{"formula": "hydroxylated hexagonal La2O3(0001), with 10.0 OH per nm²", "case": "surface O atom (bonded to 3 La, and to Si of the adsorbate; 0.1 Å below the adsorbate-free surface's top heavy atom) beside reacted SiMe3Cl (split into C3H9Si (on O) and Cl (on La)), coverage 0.83 per nm²", "xc": "r2SCAN+rVV10", "remark": "one of several forms of this termination; the surface is metastable, as it has a lower form; other products may be lower", "shortest O–La bond [Å]": 2.51, "longest O–La bond length [Å]": 2.83, "bond length between surface O and adsorbate Si [Å]": 1.63}